IrCl(CO)$_3$* → Ir(CO)$_3$* + Cl* on Ir(111) precovered with 5.8 NH/nm² (1.03 nm² cell) was studied in harmonic transition-state theory on optB88-vdW//rev-vdW-DF2 (remark: the same calculation in rev-vdW-DF2 missed its lab check on clean surfaces' barriers; the saddle has no imaginary mode on a rigid slab; may be too fast, as any rise to the separated fragments isn't counted), where its log10 of the reactive sticking probability at 300 °C, assuming no blocking by the layer equals 0.0.